DFT results

r2SCAN molecular dynamics run on bare C54-TiSi2(001), recoil ejection of Ti from the surface, kick along the outward normal to the Ti atom, which has 2 Ti-Ti and 8 Ti-Si bonds to the surface and lies 0.07 Å below the highest atom, 1.57 nm² cell at 0 K (remark: not checked against measurements; the free atom's calculated spin isn't the real one's) finished: outward kinetic energy left to the Ti once it has escaped (estimated after a recoil of 7.239 eV) = 0.30 eV, outward kinetic energy left to the Ti once it has escaped (estimated after a recoil of 9.505 eV) = 2.64 eV